Computed values

* near-interfacial nitrogen vacancy in the Al2O3/Al0.25Ga0.75N(0001) system, Al0.25Ga0.75N side of interface 2, the N-face (000-1) of Al0.25Ga0.75N facing Al2O3, 6.1 Å in, 4 Ga neighbours: DFT-HSE06 (remark: one site in one model; a metastable level; this method missed its lab check) vertical charge transition level above the Al0.25Ga0.75N VBM (charge +2 → +1) 1.99 eV, structural relaxation energy after vertical charging, q = +2 to q = +1 1.01 eV, vertical charge transition level above the Al0.25Ga0.75N VBM (charge +1 → +2) 0.06 eV, structural relaxation energy after vertical charging, q = +1 to q = +2 0.92 eV, offset ΔQ of the potential energy minima in the configuration coordinate diagram, +2/+1 3.6 amu^½ Å
* O vacancy near the SiO2/Al0.25Ga0.75N interface, polar faces of Al0.25Ga0.75N, SiO2/Al0.25Ga0.75N interface #2 (N-polar, (000-1)), 4.1 Å on the amorphous SiO2 side, bonded to 2 Si: DFT-HSE06 (remark: one site in one model; a metastable level; this method missed its lab check) vertical charge transition level above the Al0.25Ga0.75N VBM (charge +1 → 0) 2.96 eV, structural relaxation energy after vertical charging, q = +1 to q = 0 1.93 eV, offset ΔQ of the potential energy minima in the configuration coordinate diagram, +1/0 2.4 amu^½ Å